DFT results

Calculations on a neutral Se-on-Si antisite in monoclinic KLaSiSe₄ [P2₁] (28-atom supercell) with r2SCAN meta-GGA yield a computed widest gap near the Fermi level of 1.388 eV and a computed gap between filled and empty levels of 1.388 eV.

Calculations on tetragonal ScIr₂In [P4/mmm] with DFT (PBEsol) yield a density of states within about 0.4 eV of the Fermi level of 0.232 states/eV per atom.